Simulation summary

Task: estimate the ωB97M-V//ωB97X-D3(BJ) result for the gas-phase dissociation Ir(MeCp)(CO)2⁺ → Ir(MeCp)(CO)⁺ + CO (remark: not checked against measurements; far from the other functionals).
Answer: fragmentation energy at 0 K 2.32 eV

Q: What does ωB97M-V//PBE0-D3(BJ) give for the gas-phase reaction WCl5(NHtBu) → WCl5 + NHtBu (remark: not checked against measurements; unsure, as CCSD(T) disagrees; spin-orbit coupling is treated only roughly)?
A: The BDE_298 is 186.9 kJ/mol, the reaction free energy at 298 K and 1 bar is 130 kJ/mol, the reaction free energy at 500 K and 1 bar is 90 kJ/mol and the reaction free energy at 700 K and 1 bar is 51 kJ/mol.